Computed values

r²SCAN+rVV10 run on H3CdSI3 [P1, #1], ultrathin sheet, 2L (remark: doubtful) finished: conduction band minimum below the vacuum level = 2.99 eV
PBEsol run on CdI2, sheet finished: conduction band minimum below the vacuum level = 3.84 eV
LDA run on Zn3SSeTe [Imm2, #44], (100) face, 4.0 Å thick film finished: conduction band minimum below the vacuum level = 3.44 eV
HSE06 run on PbSn5Te6 [C2/m, #12], (010) face, 20.1 Å thick film finished: conduction band minimum below the vacuum level = 4.23 eV
vdW-DF-cx run on SnPt2Se6, Pb_{Sn} center in a sheet, site fraction 1/4 finished: conduction band minimum below the vacuum level = 4.61 eV
HSE06 run on ZnCN2 [R-3m, #166], (11-20) face, 9.7 Å thick film finished: conduction band minimum below the vacuum level = 3.02 eV
TPSS run on KCl2 [C2/m], (010) surface, 4.3 Å film finished: conduction band minimum below the vacuum level = 3.22 eV
SG4 run on MgSnZn2O4 [Cm], (010) surface, 5.0 Å film finished: conduction band minimum below the vacuum level = 2.49 eV
EV93 run on HgZn3SSe3 [Cm, #8], (010) face, 6.0 Å thick film finished: conduction band minimum below the vacuum level = 3.50 eV
HSE12s run on RbHgF2Br [P21/m], (010) surface, 4.8 Å film finished: conduction band minimum below the vacuum level = 2.88 eV
HSE06 run on Pb5HgTe6 [C2/m, #12], (010) face, 13.5 Å thick film finished: conduction band minimum below the vacuum level = 3.55 eV
r²SCAN run on ordered GaSe0.5S0.5, ultrathin sheet finished: conduction band minimum below the vacuum level = 3.55 eV
HSE06 run on ordered CaS0.8Se0.2 [C2/m, #12], (100) face, 11.6 Å thick film finished: conduction band minimum below the vacuum level = 2.56 eV
HSE06 run on Mg2CuInS4 [I-42m], (100) surface, 5.6 Å film finished: conduction band minimum below the vacuum level = 3.44 eV
PBEsol run on Li4CaSb2 [R-3m, #166], (10-11) face, 7.9 Å thick film finished: conduction band minimum below the vacuum level = 1.82 eV
HSE06 run on HgZn2S2Se [R3m, #160], (11-20) face, 7.9 Å thick film finished: conduction band minimum below the vacuum level = 3.89 eV